DFT results

Compound; Case; Functional; Remark; Result
polar orthorhombic (Pca21) HfO2 with Yb on 6.25% of the cation sites and compensating vacancies on 1.56% of the O sites; stress-free, one quasi-random Hf30Yb2O63 cell; PBEsol; -; "average low-frequency dielectric constant at constant strain 22.1; clamped static relative permittivity along a (long axis) 19.7; clamped static relative permittivity along b 23.9; εc at fixed strain (static, polar axis) 22.7"
strontium-doped HfO₂, monoclinic P21/c polymorph, 3.12% cation-site substitution, 1.56% of O sites vacant as compensation; εxx = εyy = -1% referred to the polar phase's (111) plane, this phase's own lowest-energy orientation, one SQS realization, Hf₃₁SrO₆₃; r2SCAN+rVV10; "not checked against measurements; the monoclinic phase is strongly distorted"; "average low-frequency dielectric constant at constant strain 22.4; εr,⊥ (static, clamped), long axis ~55° and twofold axis ~55° to the film's normal, normal within its acute angle 20.5; direction-averaged optical permittivity 4.51; lowest principal low-frequency permittivity at constant strain, electronic plus ionic 15.4; intermediate principal static dielectric constant at constant strain 21.3; highest principal static relative permittivity at constant strain 30.6"
tetragonal (P42/nmc) HfO2 with Nb on 3.12% of the cation sites and N on 1.56% of the anion sites; stress-free, one quasi-random Hf31NbO63N cell; r2SCAN+rVV10; "this method missed its lab check; functionals disagree widely"; "average low-frequency dielectric constant at constant strain 78.3; lowest principal low-frequency permittivity at constant strain, electronic plus ionic 17.2; intermediate principal static dielectric constant at constant strain 101.0; highest principal static relative permittivity at constant strain 116.8"
polar Pca2₁ Hf₀.₅Zr₀.₅O₂ containing Er on 18.8% of cation sites together with compensating O-site vacancies on 4.69% of O sites; cell and ions relaxed to zero stress, single Hf₁₃Zr₁₃Er₆O₆₁ SQS cell; r2SCAN+rVV10; "the polar phase is strongly distorted; a more distorted form of the stress-free polar phase is lower"; "average low-frequency dielectric constant at constant strain 25.4; clamped static relative permittivity along a (long axis) 20.7; clamped static relative permittivity along b 23.8; εc at fixed strain (static, polar axis) 31.6"
rutile-type TiO₂; (100) film coherently strained to MoO₂, space group C2, axes of the ideal rutile cell, single domain at 0 K and constant strain; r2SCAN+rVV10 with PBEsol's Born charges and ε∞; "this method missed its lab check; undoped rutile TiO2 comes out much too soft"; "average static dielectric constant 110; static out-of-plane permittivity 76.2; a-axis static dielectric constant 76.2; zero-frequency dielectric constant for E ∥ b 116; static k value in the c direction 138"
polar orthorhombic (Pca21) HfO2 with Sm on 12.5% of the cation sites and compensating vacancies on 3.12% of the O sites; stress-free, one quasi-random Hf28Sm4O62 cell; r2SCAN+rVV10; -; "average low-frequency dielectric constant at constant strain 22.3; clamped static relative permittivity along a (long axis) 19.6; clamped static relative permittivity along b 22.6; εc at fixed strain (static, polar axis) 24.6"
m-phase ZrO₂ (P21/c), Ta dopant at 12.5% of cation sites, compensating cation vacancies at 3.12% of cation sites; cell and ions relaxed to zero stress, single Zr₂₇Ta₄O₆₄ SQS cell; LDA; -; "average low-frequency dielectric constant at constant strain 20.0; lowest principal low-frequency permittivity at constant strain, electronic plus ionic 16.4; intermediate principal static dielectric constant at constant strain 21.0; highest principal static relative permittivity at constant strain 22.6"
P21/c ZrO₂ with 3.12% of the cations replaced by Ca and 6.25% by Ta; cell and ions relaxed to zero stress, single Zr₂₉Ta₂CaO₆₄ SQS cell; LDA; -; "average low-frequency dielectric constant at constant strain 19.8; lowest principal low-frequency permittivity at constant strain, electronic plus ionic 16.0; intermediate principal static dielectric constant at constant strain 20.8; highest principal static relative permittivity at constant strain 22.7"
monoclinic Hf₀.₅Zr₀.₅O₂, space group P21/c, with Ge substituted on 6.25% of the cation sublattice; εxx = εyy = +2% referred to the polar phase's (001) plane, this phase's own lowest-energy orientation, one SQS realization, Hf₁₅Zr₁₅Ge₂O₆₄; r2SCAN; not checked against measurements; "average low-frequency dielectric constant at constant strain 19.4; static permittivity normal to the film at fixed strain, with its long axis in the film's plane and its twofold axis in the film's plane 21.6; direction-averaged optical permittivity 4.66; lowest principal low-frequency permittivity at constant strain, electronic plus ionic 16.7; intermediate principal static dielectric constant at constant strain 19.8; highest principal static relative permittivity at constant strain 21.7"
HfO₂ (Pca2₁) doped with Ce at 6.25% of the cation sublattice; cell and ions relaxed to zero stress, single Hf₃₀Ce₂O₆₄ SQS cell; r2SCAN+rVV10; -; "average low-frequency dielectric constant at constant strain 22.1; clamped static relative permittivity along a (long axis) 19.7; clamped static relative permittivity along b 23.8; εc at fixed strain (static, polar axis) 22.9"
polar orthorhombic (Pca21) Hf0.25Zr0.75O2 with Sc on 6.25% of the cation sites and compensating vacancies on 1.56% of the O sites; stress-free, one quasi-random Zr23Hf7Sc2O63 cell; r2SCAN+rVV10; -; "average low-frequency dielectric constant at constant strain 23.8; clamped static relative permittivity along a (long axis) 20.5; clamped static relative permittivity along b 25.0; εc at fixed strain (static, polar axis) 25.9"
monoclinic (P21/c) ZrO2 with uncompensated vacancies on 1.56% of the O sites; clamped to the polar phase's (111) plane at +2% biaxial strain, in its own lowest orientation, Zr32O63 cell; r2SCAN+rVV10; not checked against measurements; "average low-frequency dielectric constant at constant strain 21.4; out-of-plane static dielectric constant (constant strain, long axis ~55° and twofold axis ~55° from the film normal, normal inside the obtuse angle) 22.1; direction-averaged optical permittivity 5.25; lowest principal low-frequency permittivity at constant strain, electronic plus ionic 18.1; intermediate principal static dielectric constant at constant strain 22.7; highest principal static relative permittivity at constant strain 23.4"